Computed values

[PBE0-D3(BJ)//ωB97X-D3(BJ)] electron-impact dissociative attachment of WCl3Br2 gas forming WCl2Br2 and Cl⁻ (remark: not checked against measurements): 0 K thermochemical threshold energy = -0.78 eV
[B2GP-PLYP-D3(BJ)//ωB97X-D3(BJ)] CH2I⁻ + CF3 fragmentation channel in DEA to gaseous CF3CH2I, parent molecule: 1,1,1-trifluoro-2-iodoethane (remark: not checked against measurements): 0 K thermochemical threshold energy = 3.00 eV
[CCSD(T)//ωB97X-D3(BJ)] gas-phase dissociative ionization e⁻ + ZnCl(OEt) → ZnCl⁺ + OEt + 2 e⁻ (remark: not checked against measurements; a structure keeps a stray imaginary mode): 0 K thermochemical threshold energy = 12.61 eV
[B2GP-PLYP-D3(BJ)//ωB97X-D3(BJ)] the gas-phase dissociative electron attachment e⁻ + GeF(OH)3 → GeF(OH)2 + OH⁻ (remark: not checked against measurements): 0 K thermochemical threshold energy = 2.71 eV